Formula  Symmetry  Theory  Result
eta-Ti3NiAl2O  -  DFT (r2SCAN)  mean Bader charge (Ti) 1.17 e; mean Bader charge (Ni) -3.16 e; mean Bader charge (Al) 0.57 e; mean Bader charge (O) -1.49 e
MgCoRhSi  F-43m, No. 216  DFT (r2SCAN)  nearest neighbours (Co–Si) 2.53 Å; nearest neighbours (Mg–Co) 2.53 Å; nearest neighbours (Mg–Rh) 2.53 Å
Ca5MgZn2  I4/mcm, No. 140  DFT (r2SCAN)  interband ε2 (0.5 eV) 80; interband ε2 (0.75 eV) 40; interband ε2 (1 eV) 24; interband ε2 (1.25 eV) 15; interband ε2 (1.5 eV) 11; interband ε2 (2 eV) 5.1
Ba4LaCrTi4O15  Cmmm, No. 65  r2SCAN+U  formation energy -3.36 eV/atom
Ba7SbS5  Cmcm, No. 63  r2SCAN+rVV10  electrons per atom (filled shells, Ba 5p) 6.0; band centre from the Fermi level (filled shells, Ba 5p) -14.25 eV; electrons per atom (filled shells, Sb 5s) 1.8; band centre from the Fermi level (filled shells, Sb 5s) -8.51 eV; electrons per atom (filled shells, Sb 5p) 4.9; band centre from the Fermi level (filled shells, Sb 5p) -1.73 eV
AcBeH5  R-3c, No. 167  DFT (r2SCAN)  computed least direct gap 3.29 eV; computed band gap with spin-orbit coupling 2.61 eV
TiRh5  Cmmm  DFT (r2SCAN)  states at the Fermi level 1.05 per eV per atom
Nb2Ni2Sn  P4_2/mnm, No. 136  DFT (r2SCAN)  mean Bader charge (Nb) 0.98 e; mean Bader charge (Ni) -0.85 e; mean Bader charge (Sn) -0.26 e
Sr2Ta2O7  Cmcm, No. 63  DFT (r2SCAN)  shear modulus 76.7 GPa; Young's modulus 195 GPa; Poisson ratio 0.27; density 6.99 g/cm³; hydrostatic bulk modulus 134 GPa; universal anisotropy index 0.75
K2MgSiSe4  I-42m  r2SCAN+rVV10  quadrupole coupling size (Mg) 5.43 MHz; highest NQR line (Mg) 1.63 MHz; field gradient Vzz (Si) -0.41 ×10²¹ V/m²; field gradient's asymmetry (Si) 0.00; field gradient Vzz (Se) 27.3 ×10²¹ V/m²; field gradient's asymmetry (Se) 0.23
Y2Ga5Al  I4/mmm, No. 139  DFT (r2SCAN)  interband ε2 (3 eV) 14; interband ε2 (5 eV) 6.8
Zr3Se4  P6_3/m, No. 176  r2SCAN+rVV10  field gradient Vzz (Zr) 3.99 ×10²¹ V/m²; field gradient's asymmetry (Zr) 0.72; quadrupole coupling size (Zr) 17.0 MHz; highest NQR line (Zr) 4.71 MHz